Simulation summary

amorphous InGaZnO4, O atom (bonded to 1 Ga and 2 Zn; 3.12 Å from the defect) at interstitial H (charge -1; as H on metal; nearest metals Ga at 1.6 Å, Ga at 2.1 Å, Zn at 3.3 Å, In at 3.3 Å and Ga at 3.3 Å); r2SCAN (remark: not checked against measurements; a learned potential made the glass; usually not the lowest form at this charge; without the cell's charged background, about 0.2 eV higher per unit of positive charge; with the core hole its sign may differ); initial-state O 1s binding-energy shift (relative to its element's mean in the defect-free film) -0.63 eV; initial-state O 1s binding-energy shift (relative to the same atom without the defect) -0.05 eV